formula & space group & functional & result \\
\hline
AlGaPdSr & R3m, No. 160 & r²SCAN & interband ε2 (0.5 eV) 44; interband ε2 (0.75 eV) 31; interband ε2 (1 eV) 21; interband ε2 (1.25 eV) 14; interband ε2 (1.5 eV) 8.3; interband ε2 (2 eV) 5.2 \\
V2AuN & R-3m & r²SCAN & interband ε2 (3 eV) 13; interband ε2 (5 eV) 8.2 \\
ZrGa2 & Imma & r²SCAN & interband ε2 (3 eV) 19; interband ε2 (5 eV) 14 \\
Al$_{5}$Ti$_{2}$Hf & I4/mmm, No. 139 & r²SCAN & interband ε2 (0.5 eV) 41; interband ε2 (0.75 eV) 24; interband ε2 (1 eV) 24; interband ε2 (1.25 eV) 33; interband ε2 (1.5 eV) 31; interband ε2 (2 eV) 27 \\
Ru$_{3}$TbB$_{2}$ & P6/mmm, No. 191 & r²SCAN & interband ε2 (3 eV) 15; interband ε2 (5 eV) 7.7 \\
SnIn$_{2}$Y & I$\bar{4}$m2, No. 119 & r²SCAN & interband ε2 (0.5 eV) 57; interband ε2 (0.75 eV) 34; interband ε2 (1 eV) 36; interband ε2 (1.25 eV) 37; interband ε2 (1.5 eV) 38; interband ε2 (2 eV) 47 \\
Al$_{4}$Ga$_{2}$PtLa & P4/mmm, No. 123 & r²SCAN & interband ε2 (0.5 eV) 46; interband ε2 (0.75 eV) 35; interband ε2 (1 eV) 29; interband ε2 (1.25 eV) 30; interband ε2 (1.5 eV) 25; interband ε2 (2 eV) 19 \\
GaZn$_{3}$Ba$_{2}$ & Fmmm, No. 69 & r²SCAN & interband ε2 (3 eV) 7.0; interband ε2 (5 eV) 5.3 \\
Pt$_{5}$Pd$_{2}$Sc & I4/mmm, No. 139 & r²SCAN & interband ε2 (0.5 eV) 100; interband ε2 (0.75 eV) 71; interband ε2 (1 eV) 60; interband ε2 (1.25 eV) 51; interband ε2 (1.5 eV) 39; interband ε2 (2 eV) 29 \\
CuZr$_{2}$N & Cmcm, No. 63 & r²SCAN & interband ε2 (0.5 eV) 38; interband ε2 (0.75 eV) 35; interband ε2 (1 eV) 33; interband ε2 (1.25 eV) 31; interband ε2 (1.5 eV) 28; interband ε2 (2 eV) 17 \\
SrGe$_{2}$As$_{2}$ & R$\bar{3}$m, No. 166 & r²SCAN+rVV10 & interband ε2 (3 eV) 30; interband ε2 (5 eV) 11 \\
Ca6MgAg & I4/mmm & r²SCAN & interband ε2 (3 eV) 2.8; interband ε2 (5 eV) 2.8 \\
Ag$_{6}$ScCa$_{5}$ & Cmmm, No. 65 & r²SCAN & interband ε2 (0.5 eV) 70; interband ε2 (0.75 eV) 22; interband ε2 (1 eV) 8.7; interband ε2 (1.25 eV) 6.0; interband ε2 (1.5 eV) 6.5; interband ε2 (2 eV) 8.6 \\
GaIn$_{2}$Sr$_{2}$ & C2/m, No. 12 & r²SCAN & interband ε2 (3 eV) 12; interband ε2 (5 eV) 4.3 \\
uranium antimonide (USb) & R$\bar{3}$m, No. 166 & r²SCAN+rVV10 & interband ε2 (0.5 eV) 23; interband ε2 (0.75 eV) 18; interband ε2 (1 eV) 14; interband ε2 (1.25 eV) 12; interband ε2 (1.5 eV) 11; interband ε2 (2 eV) 10 \\
Sn$_{2}$Mg$_{3}$Ca & C2/m, No. 12 & r²SCAN & interband ε2 (0.5 eV) 20; interband ε2 (0.75 eV) 21; interband ε2 (1 eV) 16; interband ε2 (1.25 eV) 20; interband ε2 (1.5 eV) 25; interband ε2 (2 eV) 29 \\
AlRuMnMo & F$\bar{4}$3m, No. 216 & r²SCAN & interband ε2 (3 eV) 21; interband ε2 (5 eV) 11 \\
Heusler SnPd$_{2}$Ho & - & r²SCAN & interband ε2 (0.5 eV) 41; interband ε2 (0.75 eV) 36; interband ε2 (1 eV) 22; interband ε2 (1.25 eV) 25; interband ε2 (1.5 eV) 27; interband ε2 (2 eV) 13 \\
SrMg3Zn3 & P63/m & r²SCAN & interband ε2 (0.5 eV) 113; interband ε2 (0.75 eV) 89; interband ε2 (1 eV) 52; interband ε2 (1.25 eV) 42; interband ε2 (1.5 eV) 31; interband ε2 (2 eV) 19 \\
Cu2SnGeAs4 & I-4 & r²SCAN & interband ε2 (3 eV) 8.6; interband ε2 (5 eV) 9.4 \\
GaPd$_{3}$La$_{2}$As$_{4}$ & P$\bar{4}$m2, No. 115 & r²SCAN & interband ε2 (3 eV) 13; interband ε2 (5 eV) 8.2 \\
MgTa2Pd9 & I4/mmm & r²SCAN & interband ε2 (3 eV) 27; interband ε2 (5 eV) 6.9 \\
Y3Pd2Al7 & R-3m & r²SCAN & interband ε2 (0.5 eV) 64; interband ε2 (0.75 eV) 35; interband ε2 (1 eV) 24; interband ε2 (1.25 eV) 17; interband ε2 (1.5 eV) 15; interband ε2 (2 eV) 19 \\
La2SiP4 & P21/m & r²SCAN & interband ε2 (3 eV) 11; interband ε2 (5 eV) 12 \\
Ga$_{8}$Pd$_{2}$Mg & C2/m, No. 12 & r²SCAN & interband ε2 (3 eV) 13; interband ε2 (5 eV) 5.1 \\
MgY$_{2}$Ca & P4mm, No. 99 & r²SCAN & interband ε2 (3 eV) 6.5; interband ε2 (5 eV) 3.1 \\
TaW2Mo & Pmmm & r²SCAN & interband ε2 (0.5 eV) 36; interband ε2 (0.75 eV) 30; interband ε2 (1 eV) 31; interband ε2 (1.25 eV) 33; interband ε2 (1.5 eV) 32; interband ε2 (2 eV) 22 \\
Sc6GeP2Te3 & C2/m & r²SCAN & interband ε2 (0.5 eV) 4.4; interband ε2 (0.75 eV) 2.7; interband ε2 (1 eV) 4.6; interband ε2 (1.25 eV) 7.1; interband ε2 (1.5 eV) 11; interband ε2 (2 eV) 12 \\
Au$_{10}$LaBa & Pmmm, No. 47 & r²SCAN & interband ε2 (3 eV) 8.3; interband ε2 (5 eV) 6.0 \\
Ir$_{2}$CrTa & P4/mmm, No. 123 & r²SCAN & interband ε2 (0.5 eV) 39; interband ε2 (0.75 eV) 37; interband ε2 (1 eV) 26; interband ε2 (1.25 eV) 24; interband ε2 (1.5 eV) 28; interband ε2 (2 eV) 29 \\
InLi$_{2}$ & Cmcm, No. 63 & r²SCAN & interband ε2 (0.5 eV) 17; interband ε2 (0.75 eV) 13; interband ε2 (1 eV) 11; interband ε2 (1.25 eV) 12; interband ε2 (1.5 eV) 11; interband ε2 (2 eV) 14 \\
Sn$_{2}$Au$_{2}$La & P4/nmm, No. 129 & r²SCAN & interband ε2 (3 eV) 13; interband ε2 (5 eV) 6.9 \\